Computed values

SCAN0 predicts that a substitutional O impurity at the F site in RhCuF6 [P-31c, trigonal] (dopant: O, 8.33%) (remark: doubtful: the cells may differ in a second way, such as a distortion that only some of them made, so their differences needn't come from the stated change) has a calculated max. energy gap near E_F of 2.965 eV and a calculated occupied-unoccupied gap of 2.965 eV.

PET-MAD-S 1.6 (machine-learned potential) gives TaCaN2 [R-3m, rhombohedral] a bulk modulus K of 208 GPa.

GGA-PBEsol predicts that HgInPSe [R3m] has a G_H of 22.44 GPa, a polycrystalline Young's modulus (Hill) of 59.72 GPa, a single-crystal elastic constant C11 of 91.07 GPa, a single-crystal elastic constant C12 of 40.18 GPa, a single-crystal elastic constant C13 of 39.62 GPa and a single-crystal elastic constant C33 of 109.3 GPa.

r²SCAN gives a (001) slab of NiWSi [Pnma, orthorhombic] (10.4 Å thick film) a mean nearest-neighbor separation of 2.351 angstrom, a vertical distance between the film's topmost and bottommost nuclei of 9.255 angstrom and a minimum distance between any two atoms of 2.236 angstrom.

HSE predicts that a (100) slab of AlIrO4 [Cmmm, orthorhombic] (12.4 Å thick film) (remark: doubtful: it includes the strain energy of another functional's geometry) has a surface energy γ of 2.43 J m-2.

r²SCAN predicts that a (0001) slab of Bi2Ti6N [P-3m1, trigonal] (9.6 Å thick film) has a surface energy γ of 1.52 J m-2.

PET-OMat-S (machine-learned potential) gives Hf4Zr2TiN7 [R3m] a single-crystal elastic constant C44 of 169.2 GPa and a Poisson's ratio (Hill) of 0.256.

r²SCAN+D3(BJ) predicts that a neutral H interstitial in IrLa2 [P-3m1, trigonal] (supercell of 27 atoms) has a N(E) within ~0.4 eV of E_F of 0.769 states/eV per atom.

r²SCAN+rVV10 predicts that the (001) surface of MgNb2S4 [Pnnm] (8.4 Å film) has a surface energy γ of 1.80 J m-2.

AM05 predicts that a substitutional In impurity at the Zn site in a sheet of ZnSnSSe (sublattice concentration 1/9) (remark: doubtful) has a workfunction of 4.06 eV.

HSE03 gives a (11-20) slab of HfTiCrN3 [P3m1, trigonal] (6.1 Å thick film) (remark: not the ground state) a maximum local spin moment of 2.631 Bohr magnetons.

r²SCAN+rVV10 gives Ti5NiGa4 [P4/mmm] a N(E) within ~0.2 eV of E_F of 0.737 states/eV per atom.

LDA predicts that a (110) slab of NaCl-type gallium(II) telluride (4.1 Å thick film) has a N(E) within ~0.2 eV of E_F of 0.457 states/eV per atom.

GGA-PBEsol predicts that Rh5Zn4Si [P4/mmm] has a ΔE_f of -0.53 eV/atom.

r²SCAN predicts that a (0001) slab of RhIr2 [P-3m1, trigonal] (19.8 Å thick film) has a mean nearest-neighbor separation of 2.686 angstrom, a vertical distance between the film's topmost and bottommost nuclei of 17.57 angstrom and a minimum distance between any two atoms of 2.663 angstrom.

HSE predicts that the neutral N vacancy (site 2 of 3) in TiHf5N5 [C2/m, monoclinic] (pure-element reservoirs, 33-atom supercell) (remark: doubtful: it includes the strain energy of another functional's geometry) has an E_f of 3.26 eV.

GGA-PBEsol gives a neutral Fe vacancy (7-fold site) in ScMo2Fe9 [R-3m] (36-atom cell) an average outward displacement of the defect's nearest neighbors of -0.110 angstrom and a maximum displacement of a host atom from its unrelaxed position of 0.258 angstrom.

GGA-PBEsol gives In5Bi [R32] (remark: without LO-TO splitting) an ω_max(Γ) of 100 cm^-1.

PBEsol+DMFT gives neutral Co on the Mg site in AlCo2Ir2Ti2Mg [P-4m2, tetragonal] (supercell of 32 atoms) a largest paramagnetic-state d-shell local moment at long times of 1.646 Bohr magnetons and a max. d-shell μ_inst of 1.871 Bohr magnetons.

GGA-PBEsol gives ZnPb3STe3 [Amm2, orthorhombic] a cell parameter a of 4.403 angstrom, a b-axis length of 11.78 angstrom, a c-axis lattice parameter of 9.525 angstrom, a volumetric mass density of 7.405 g/cm³, a mean nearest-neighbor separation of 2.732 angstrom and a mean Te NN distance of 2.699 angstrom.

MACE-MPA-0+D3(BJ) (machine-learned potential) predicts that Pb2AgClBr4 [C2/m, monoclinic] (remark: without LO-TO splitting) has an ω_max(Γ) of 171 cm^-1.

TASK predicts that ordered CoGe1.5Sn0.25Si0.25 [Cm, monoclinic] has a N(E) within ~0.4 eV of E_F of 0.393 states/eV per atom.

PET-OMat-S (machine-learned potential) predicts that MoNb4HfN6 [R3, rhombohedral] has a bulk modulus K of 318 GPa.

SevenNet-l3i5 (machine-learned potential) predicts that neutral Cu on the Ti site in Cu2TiGe [P4/mmm, tetragonal] (pure-element reservoirs, 32-atom supercell) has an E_f of 0.98 eV.

r²SCAN gives a (101) slab of ZnAcAsO [P4/nmm, tetragonal] (7.6 Å thick film) an ionisation energy of 2.66 eV.

GGA-PBEsol predicts that the (110) surface of Hf2RuRh [Fm-3m] (4.6 Å film) has a workfunction of 4.11 eV.

HSE predicts that a substitutional Ta impurity at the Ti site in CoTiSi [P-62m, hexagonal] (sublattice concentration 1/9) (remark: doubtful: it includes the strain energy of another functional's geometry) has a substitutional energy of 0.47 eV.

PET-OMat-S (machine-learned potential) predicts that the neutral Ge vacancy (site 4 of 7) in SnGe7Si4 [Pm, monoclinic] (pure-element reservoirs, 24-atom supercell) has an E_f of 2.58 eV.

r²SCAN+rVV10 gives a neutral Ge vacancy (site 1 of 2) in HfTiGe2O8 [Cm] (36-atom cell) a total magnetic moment per cell of 4 Bohr magnetons and a maximum local spin moment of 1.310 Bohr magnetons.

MACE-MPA-0 (machine-learned potential) gives In2Pt8Ni3Fe3 [Fmm2, orthorhombic] a ΔE_f of -0.25 eV/atom.

GGA-PBEsol predicts that a substitutional Ir impurity at the Co site (next to 5 Co, 8 Fe and 1 Ni) in NiPtCo4Fe6 [Amm2, orthorhombic] (sublattice concentration 1/12) has a cell parameter a of 2.691 angstrom, a b-axis length of 6.399 angstrom, a c-axis lattice parameter of 16.08 angstrom, an average distance from the dopant site to its 14 nearest neighbors of 2.657 angstrom and a ΔV_atom/V_atom of 1.224 %.

LDA (VWN) gives Mo2TiS5Se [Cm, monoclinic] a N(E) within ~0.2 eV of E_F of 0.373 states/eV per atom.